Simulation summary

harmonic transition-state theory on rev-vdW-DF2 gives the reaction Mo(CH2CHCHCH2)(CH2CHCCH2)* → Mo(CH2CHCHCH2)* + CH2CHCCH2* on Mo(110) (remark: this method missed its lab check on barriers; the barrier may be far too high, as the path may not begin at the reactant's lowest pose) a log10 k_f(200 °C) in s⁻¹ of 0.9, a log10 k_f(300 °C) in s⁻¹ of 3.3, a log10 k_f(400 °C) in s⁻¹ of 5.0 and a log10 k_b (s⁻¹ per site, unit coverages) at 300 °C of -0.1.

harmonic transition-state theory on optB88-vdW//rev-vdW-DF2 gives the SiH2OH* fragmentation step giving SiH2* + OH* on an Ru(10-11) slab (remark: the same calculation in rev-vdW-DF2 missed its lab check on barriers; the barrier may be far too high, as the path may not begin at the reactant's lowest pose; no saddle, as the path falls straight to the products) a log10 k_f(200 °C) in s⁻¹ of 2.1, a log10 k_f(300 °C) in s⁻¹ of 3.8, a log10 k_f(400 °C) in s⁻¹ of 5.0 and a log10 k_b (s⁻¹ per site, unit coverages) at 300 °C of 8.1.

harmonic transition-state theory on r2SCAN+rVV10//rev-vdW-DF2 gives *NH2N → *NHN + *H over Rh(111) (remark: the same calculation in rev-vdW-DF2 missed its lab check on barriers; the slab's lower magnetic state isn't used) a log10 k_f(200 °C) in s⁻¹ of 2.1, a log10 k_f(300 °C) in s⁻¹ of 4.0, a log10 k_f(400 °C) in s⁻¹ of 5.4 and a log10 k_b (s⁻¹ per site, unit coverages) at 300 °C of 3.7.